DFT results

| crystal | space group | system | theory | remark | computed band gap E<sub>g</sub> [eV] |
|---|---|---|---|---|---|
| LaSc2Al3 | P4/mmm | (110) surface, 4.9 Å film | HSE | - | 0.0 |
| SrTeF<sub>6</sub> (100) surface | C2/m | 8.9 Å film | HSE | - | 6.2 |
| CsCaSbBr<sub>6</sub> (11-20) surface | P312 | 14.7 Å film | HSE | - | 3.8 |
| VRu intermetallic | - | thin film exposing the (110) face, about 8 Å thick, with Fe for the outermost Ru | GGA-PBEsol | doubtful | 0.0 |
| Ag<sub>2</sub>CrO<sub>2</sub> (silver chromium oxide) | P-3m1 | - | HSE12s | - | 0.0 |
| Ti<sub>5</sub>RhSb<sub>2</sub> (titanium rhodium antimonide) | I4/mcm | (101) slab, 11.5 Å film | vdW-DF3-opt2 | - | 0.0 |
| anti-K2NiF4-type K<sub>4</sub>OBr<sub>2</sub> | - | - | HSE06@PBE | - | 2.5 |
| LiSrBi | P4/nmm | (100) surface, 12.0 Å film | GGA-PBEsol | - | 0.3 |
| Cs<sub>2</sub>Sr<sub>4</sub>BiSbO<sub>10</sub> | C2/m | - | WC | - | 1.2 |
| CaAg2GeS4 | I222 | - | PBEsol+D3(BJ) | - | 0.2 |
| Ta<sub>2</sub>WMo<sub>6</sub> intermetallic | - | thin film exposing the (100) face, about 12 Å thick (on the ordered crystal's own axes), with Nb for the outermost Mo | HISS+SOC | - | 0.0 |
| BaSrPo<sub>2</sub> | P4/mmm | - | r²SCAN | - | 1.9 |